DFT results

| crystal | case | functional | remark | electric quadrupole coupling constant C_Q of the O-17 nucleus [MHz] |
|---|---|---|---|---|
| amorphous InGaZnO4 of low density (5.24 g/cm³) | O atom (bonded to 1 In, 1 Ga and 1 Zn; 3.22 Å from the defect) at interstitial H (charge -1; as H on metal; nearest metals In at 1.8 Å, In at 2.8 Å, Ga at 3.0 Å, Zn at 3.2 Å and In at 3.3 Å) | LAK on r2SCAN geometries | such values missed their lab check; a learned potential made the glass; usually not the lowest form at this charge; includes a lasting rearrangement of the glass | 5.13 |